First-principles data

tetragonal La<sub>2</sub>MgNi<sub>3</sub>Ga<sub>4</sub> (space group P-4m2) by DFT (r2SCAN) → electrons per atom (filled shells, Ga 4s) 1.3, band centre from the Fermi level (filled shells, Ga 4s) -6.34 eV, electrons per atom (filled shells, Ga 4p) 2.4, band centre from the Fermi level (filled shells, Ga 4p) -2.39 eV
orthorhombic LaYRh<sub>2</sub>In<sub>4</sub> (space group Amm2) by DFT (r2SCAN) → electrons per atom (filled shells, Rh 4d) 8.4, band centre from the Fermi level (filled shells, Rh 4d) -2.36 eV, electrons per atom (filled shells, In 5s) 1.0, band centre from the Fermi level (filled shells, In 5s) -6.12 eV, electrons per atom (filled shells, In 5p) 2.1, band centre from the Fermi level (filled shells, In 5p) -2.85 eV
C28H28CoN2O12 (space group P-1) by r2SCAN+rVV10 → electrons per atom (filled shells, N 2p) 2.6, band centre from the valence band top (filled shells, N 2p) -7.36 eV, electrons per atom (filled shells, H 1s) 0.6, band centre from the valence band top (filled shells, H 1s) -7.26 eV, electrons per atom (filled shells, Co 3d) 7.2, band centre from the valence band top (filled shells, Co 3d) -1.78 eV
orthorhombic NbSe<sub>5</sub> (space group Cmcm) by r2SCAN+rVV10 → electrons per atom (filled shells, Nb 4d) 4.1, band centre from the Fermi level (filled shells, Nb 4d) -3.79 eV, electrons per atom (filled shells, Se 4p) 4.1, band centre from the Fermi level (filled shells, Se 4p) -4.12 eV
monoclinic Na<sub>2</sub>SrMnV<sub>2</sub>O<sub>8</sub> (space group P2<sub>1</sub>/c) by r2SCAN+U → electrons per atom (filled shells, Mn 3d) 5.1, band centre from the valence band top (filled shells, Mn 3d) -2.57 eV, electrons per atom (filled shells, V 3d) 3.0, band centre from the valence band top (filled shells, V 3d) -4.57 eV, electrons per atom (filled shells, O 2p) 5.0, band centre from the valence band top (filled shells, O 2p) -3.57 eV
orthorhombic Nb<sub>3</sub>V<sub>2</sub>Rh (space group Cmmm) by DFT (r2SCAN) → electrons per atom (filled shells, Nb 4d) 4.3, band centre from the Fermi level (filled shells, Nb 4d) -2.20 eV, electrons per atom (filled shells, V 3d) 3.9, band centre from the Fermi level (filled shells, V 3d) -1.36 eV, electrons per atom (filled shells, Rh 4d) 8.2, band centre from the Fermi level (filled shells, Rh 4d) -3.58 eV
orthorhombic CsSi<sub>3</sub>O<sub>6</sub>(OH) (space group P2<sub>1</sub>2<sub>1</sub>2<sub>1</sub>) by DFT (r2SCAN) → electrons per atom (filled shells, Cs 5p) 6.0, band centre from the valence band top (filled shells, Cs 5p) -5.73 eV, electrons per atom (filled shells, H 1s) 0.4, band centre from the valence band top (filled shells, H 1s) -6.01 eV, electrons per atom (filled shells, Si 3p) 0.9, band centre from the valence band top (filled shells, Si 3p) -4.92 eV
MoSi2-type Zr<sub>2</sub>Pd (space group I4/mmm) by DFT (r2SCAN) → electrons per atom (filled shells, Zr 4d) 3.0, band centre from the Fermi level (filled shells, Zr 4d) -1.72 eV, electrons per atom (filled shells, Pd 4d) 9.2, band centre from the Fermi level (filled shells, Pd 4d) -3.83 eV
BiSe2Br4 (space group P-1) by r2SCAN+rVV10 → electrons per atom (filled shells, Bi 6s) 2.0, band centre from the valence band top (filled shells, Bi 6s) -9.51 eV, electrons per atom (filled shells, Bi 6p) 2.0, electrons per atom (filled shells, Se 4p) 3.8, electrons per atom (filled shells, Br 4p) 5.4, band centre from the valence band top (filled shells, Br 4p) -1.64 eV
hexagonal RbGe<sub>3</sub>NbO<sub>9</sub> (space group P-6c2) by DFT (r2SCAN) → electrons per atom (filled shells, Nb 4d) 2.5, band centre from the valence band top (filled shells, Nb 4d) -3.48 eV, electrons per atom (filled shells, O 2p) 5.0, band centre from the valence band top (filled shells, O 2p) -2.18 eV
tetragonal Tl<sub>4</sub>OF<sub>2</sub> (space group I-42m) by r2SCAN+rVV10 → electrons per atom (filled shells, F 2p) 5.6, band centre from the valence band top (filled shells, F 2p) -3.86 eV
monoclinic Sc<sub>6</sub>As<sub>2</sub>PS<sub>3</sub> (space group C2/m) by DFT (r2SCAN) → electrons per atom (filled shells, P 3p) 4.1, band centre from the Fermi level (filled shells, P 3p) -3.61 eV, electrons per atom (filled shells, S 3p) 4.8, band centre from the Fermi level (filled shells, S 3p) -5.33 eV
cubic DyCu4Ag (space group F-43m, No. 216) by DFT (r2SCAN) → electrons per atom (filled shells, Dy 5d) 2.6, band centre from the Fermi level (filled shells, Dy 5d) -2.72 eV, electrons per atom (filled shells, Cu 3d) 9.7, band centre from the Fermi level (filled shells, Cu 3d) -3.12 eV, electrons per atom (filled shells, Ag 4d) 9.8, band centre from the Fermi level (filled shells, Ag 4d) -5.12 eV
Cs2Np2PuTe6 (space group C2/m) by r2SCAN+rVV10 → electrons per atom (filled shells, Cs 5p) 6.0, band centre from the Fermi level (filled shells, Cs 5p) -8.97 eV, electrons per atom (filled shells, Np 6d) 2.1, electrons per atom (filled shells, Np 5f) 4.1, band centre from the Fermi level (filled shells, Np 5f) -0.84 eV, electrons per atom (filled shells, Pu 6d) 2.3
tetragonal SrPt<sub>2</sub>Cd<sub>4</sub> (space group P4<sub>2</sub>/mnm) by DFT (r2SCAN) → electrons per atom (filled shells, Pt 5d) 9.5, band centre from the Fermi level (filled shells, Pt 5d) -2.77 eV, electrons per atom (filled shells, Cd 4d) 10, band centre from the Fermi level (filled shells, Cd 4d) -9.12 eV
monoclinic Bi<sub>2</sub>AlS<sub>4</sub>I (space group C2/m) by r2SCAN+rVV10 → electrons per atom (filled shells, I 5p) 5.4, band centre from the valence band top (filled shells, I 5p) -1.42 eV
monoclinic CuCrTiS<sub>4</sub> (space group P2/m) by DFT (r2SCAN) → electrons per atom (filled shells, Cu 3d) 9.7, band centre from the Fermi level (filled shells, Cu 3d) -2.27 eV, electrons per atom (filled shells, Cr 3d) 4.8, band centre from the Fermi level (filled shells, Cr 3d) -2.71 eV, electrons per atom (filled shells, Ti 3d) 2.6, band centre from the Fermi level (filled shells, Ti 3d) -3.49 eV
monoclinic CdP<sub>2</sub>O<sub>6</sub> (space group C2/c) by DFT (r2SCAN) → electrons per atom (filled shells, Cd 4d) 10, band centre from the valence band top (filled shells, Cd 4d) -5.40 eV, electrons per atom (filled shells, P 3p) 1.1, band centre from the valence band top (filled shells, P 3p) -5.64 eV, electrons per atom (filled shells, O 2p) 5.1, band centre from the valence band top (filled shells, O 2p) -2.84 eV
monoclinic TlSn<sub>2</sub>Br<sub>6</sub> (space group C2/m) by r2SCAN+rVV10 → electrons per atom (filled shells, Br 4p) 5.3, band centre from the Fermi level (filled shells, Br 4p) -2.68 eV
La3Mg2Sb6 (space group C2/m) by r2SCAN+rVV10 → electrons per atom (filled shells, La 5d) 2.1, electrons per atom (filled shells, La 4f) 0.2, band centre from the Fermi level (filled shells, La 4f) -1.67 eV, electrons per atom (filled shells, Sb 5s) 1.6, band centre from the Fermi level (filled shells, Sb 5s) -9.28 eV, electrons per atom (filled shells, Sb 5p) 3.8
orthorhombic Ba<sub>2</sub>Ag<sub>8</sub>S<sub>7</sub> (space group Pmn2<sub>1</sub>) by DFT (r2SCAN) → electrons per atom (filled shells, Ag 4d) 9.8, band centre from the valence band top (filled shells, Ag 4d) -3.72 eV, electrons per atom (filled shells, Ba 5p) 6.0, band centre from the valence band top (filled shells, Ba 5p) -12.74 eV, electrons per atom (filled shells, S 3p) 5.0, band centre from the valence band top (filled shells, S 3p) -2.92 eV
monoclinic Y<sub>2</sub>Pt<sub>2</sub>Al (space group C2/c) by DFT (r2SCAN) → electrons per atom (filled shells, Y 4d) 2.0, band centre from the Fermi level (filled shells, Y 4d) -2.66 eV, electrons per atom (filled shells, Pt 5d) 9.0, band centre from the Fermi level (filled shells, Pt 5d) -3.92 eV, electrons per atom (filled shells, Al 3p) 2.4, band centre from the Fermi level (filled shells, Al 3p) -2.95 eV
orthorhombic Y<sub>2</sub>RhPdGa<sub>4</sub> (space group Amm2) by DFT (r2SCAN) → electrons per atom (filled shells, Y 4d) 2.0, band centre from the Fermi level (filled shells, Y 4d) -2.50 eV, electrons per atom (filled shells, Rh 4d) 8.4, band centre from the Fermi level (filled shells, Rh 4d) -2.39 eV, electrons per atom (filled shells, Pd 4d) 9.2, band centre from the Fermi level (filled shells, Pd 4d) -3.59 eV
monoclinic AgPb(SeO<sub>3</sub>)<sub>2</sub> (space group C2/c) by DFT (r2SCAN) → electrons per atom (filled shells, Ag 4d) 9.4, band centre from the valence band top (filled shells, Ag 4d) -3.10 eV, electrons per atom (filled shells, Pb 6s) 1.9, band centre from the valence band top (filled shells, Pb 6s) -5.58 eV, electrons per atom (filled shells, Pb 6p) 0.9, band centre from the valence band top (filled shells, Pb 6p) -3.69 eV
monoclinic KScP<sub>2</sub>O<sub>7</sub> (space group P2<sub>1</sub>/c) by DFT (r2SCAN) → electrons per atom (filled shells, K 3p) 6.0, band centre from the valence band top (filled shells, K 3p) -11.20 eV, electrons per atom (filled shells, Sc 3d) 1.1, band centre from the valence band top (filled shells, Sc 3d) -3.35 eV, electrons per atom (filled shells, P 3p) 1.1, band centre from the valence band top (filled shells, P 3p) -5.04 eV
monoclinic La<sub>2</sub>MgTiO<sub>6</sub> (space group C2/m) by DFT (r2SCAN) → electrons per atom (filled shells, O 2p) 4.9, band centre from the valence band top (filled shells, O 2p) -1.85 eV
orthorhombic CeAuAl (space group Pnma) by DFT (r2SCAN) → electrons per atom (filled shells, Ce 5d) 2.2, band centre from the Fermi level (filled shells, Ce 5d) -2.38 eV, electrons per atom (filled shells, Ce 4f) 1.2, band centre from the Fermi level (filled shells, Ce 4f) -0.34 eV, electrons per atom (filled shells, Au 5d) 9.5, band centre from the Fermi level (filled shells, Au 5d) -5.22 eV
hexagonal YbCdSn (space group P-62m) by DFT (r2SCAN) → electrons per atom (filled shells, Sn 5s) 1.3, band centre from the Fermi level (filled shells, Sn 5s) -7.97 eV, electrons per atom (filled shells, Sn 5p) 3.4, band centre from the Fermi level (filled shells, Sn 5p) -2.71 eV
orthorhombic La<sub>7</sub>Ru<sub>3</sub> (space group Pnma) by DFT (r2SCAN) → electrons per atom (filled shells, La 5d) 2.2, band centre from the Fermi level (filled shells, La 5d) -1.65 eV, electrons per atom (filled shells, La 4f) 0.2, band centre from the Fermi level (filled shells, La 4f) -1.62 eV, electrons per atom (filled shells, Ru 4d) 7.4, band centre from the Fermi level (filled shells, Ru 4d) -2.04 eV
PbFeMo2O8 (space group C2/m) by r2SCAN+U → electrons per atom (filled shells, Pb 6s) 1.9, band centre from the valence band top (filled shells, Pb 6s) -7.26 eV, electrons per atom (filled shells, Pb 6p) 0.7, band centre from the valence band top (filled shells, Pb 6p) -5.22 eV, electrons per atom (filled shells, Fe 3d) 6.1, band centre from the valence band top (filled shells, Fe 3d) -3.52 eV
monoclinic YNi<sub>2</sub>PaO<sub>6</sub> (space group P2<sub>1</sub>/c) by r2SCAN+U → electrons per atom (filled shells, Pa 5f) 1.5, band centre from the valence band top (filled shells, Pa 5f) -1.73 eV, electrons per atom (filled shells, O 2p) 4.9, band centre from the valence band top (filled shells, O 2p) -2.24 eV
tetragonal NdNi9Si2 (space group I4_1/amd, No. 141) by DFT (r2SCAN) → electrons per atom (filled shells, Nd 5d) 2.4, band centre from the Fermi level (filled shells, Nd 5d) -2.84 eV, electrons per atom (filled shells, Ni 3d) 8.9, band centre from the Fermi level (filled shells, Ni 3d) -1.98 eV, electrons per atom (filled shells, Si 3p) 3.1, band centre from the Fermi level (filled shells, Si 3p) -4.77 eV